Task: estimate the SCAN result for Cu2In3 (P-3m1).
Answer: N(E) within ~0.2 eV of EF 0.361 states/eV per atom

Q: What does MS-B86bl give for V4Ni (C2/m) (-3% (001) biaxial strain)?
A: The N(E) within ~0.2 eV of EF is 1.268 states/eV per atom.

Task: estimate the PBEsol result for TaPt3 (Pm-3m).
Answer: N(E) within ~0.2 eV of EF 1.268 states/eV per atom and average electron speed at the Fermi level 2.487 10⁵ m/s

Task: estimate the HSE06 result for IrNi (Pmmn).
Answer: N(E) within ~0.2 eV of EF 0.683 states/eV per atom, average electron speed at the Fermi level 4.409 10⁵ m/s, polycrystalline shear modulus in the Voigt-Reuss-Hill approximation 136.6 GPa, VRH-averaged elastic modulus E 354.3 GPa, VRH Poisson's ratio 0.297 and longitudinal wave velocity of the polycrystalline aggregate 5.303 km/s

Task: estimate the r2SCAN result for PbGe4 (R3m).
Answer: N(E) within ~0.2 eV of EF 0.089 states/eV per atom

Task: estimate the LDA result for MgHfZn4 (P6/mmm).
Answer: N(E) within ~0.2 eV of EF 0.289 states/eV per atom

Task: estimate the LDA result for LaCuSi (P-6m2) (on the lattice of LaZnSi).
Answer: N(E) within ~0.2 eV of EF 0.817 states/eV per atom, average electron speed at the Fermi level 2.597 10⁵ m/s and largest atomic spin magnetic moment 0.000 μB

Task: estimate the HISS result for Ti3WPt2 (P4/mmm).
Answer: N(E) within ~0.2 eV of EF 0.510 states/eV per atom